Simulation summary

crystal, system, theory, remark, "adsorption energy for molecular (undissociated) adsorption, negative if favourable [eV]"
a-HfO2 (6.7 OH/nm²), "acetone adsorbed, 1.19 nm² of surface per supercell", r2SCAN+rVV10, not checked against measurements; one patch of a glass that a learned potential made, -1.06
bare W(110), "H2 adsorbed on a full inhibitor layer of 1-hexyne (bound by BuCCH → C6H9* + ½ H2; 5.4 per nm²), 1.48 nm² cell", r2SCAN+rVV10, this method missed its lab check on layers' densities and losses, -0.02
bare Ru(0001), "HfI4 adsorbed on a full inhibitor layer of bis(dimethylamino)dimethylsilane (bound by SiMe2(NMe2)2 → SiC6H17N2* + ½ H2; 1.9 per nm²), less one molecule per cell,, 1.57 nm² cell", optB88-vdW//r2SCAN+rVV10, not checked against measurements, -3.64
clean (111) surface of copper, "tricarbonyl(trimethylenemethane)ruthenium adsorbed on a full inhibitor layer of 1-hexene (bound by BuCHCH2 → C6H11* + ½ H2; 2.7 per nm²), less one molecule per cell,, 1.48 nm² of surface per supercell", rev-vdW-DF2//r2SCAN+rVV10, "not checked against measurements; the inhibitors move aside, over an unknown barrier", -0.45
Si(100)-(2×1) with one Si–OH and one Si–H per dimer and all Si–OH sites along the same edge of the row, "tetrakis(ethylmethylamido)hafnium adsorbed, 1.18 nm² of surface per supercell", HSE06-D3(BJ)//r2SCAN+rVV10, not checked against measurements; crowded by its periodic images, -1.29
a-SiO2 (4.1 OH/nm²), "trihydrido(trimethylamine)aluminium adsorbed, 1.45 nm² of surface per supercell", ωB97M-V//r2SCAN+rVV10, not checked against measurements; one patch of a glass that a learned potential made; the slab has a lower form, -1.14
Ru(0001) surface covered by disordered RuO2 with 3.8 OH/nm² (Ru native-oxide model), "tetrakis(ethylmethylamido)hafnium adsorbed, 1.57 nm² of surface per supercell", r2SCAN+rVV10, "not checked against measurements; a lower, reacted state exists; includes a change of the surface's moments; includes a rearrangement of the surface; one patch of a glass that a learned potential made", -3.04
bare TiN(100) surface, "bis(ethylcyclopentadienyl)ruthenium adsorbed on a full inhibitor layer of (dimethylamino)dimethyl(octyl)silane (bound by SiMe2(nOct)(NMe2) → SiC12H28N* + ½ H2; 1.1 per nm²), less one molecule per cell,, 1.78 nm² of surface per supercell", optB88-vdW//r2SCAN+rVV10, not checked against measurements; its electronic state is in doubt, -1.41